Calculated properties

crystal; symmetry; case; theory; remark; result
a 4-layer stack of MoSi2N4 in AbBcBbA BcCaCcB CaAbAaC BcCaCcB stacking; -; sites lettered from the bottom, anions in capitals; rev-vdW-DF2; not checked against measurements; calculated E_gap 1.46 eV
ferroelectric LiNbO3; R3c; interstitial Pt, with the pure elements as reservoirs; hybrid DFT (HSE06); "a lower state may be missing; a hybrid suits this metal reservoir poorly; not checked against measurements"; E_f(q = -2, EF = E_VBM) 13.54 eV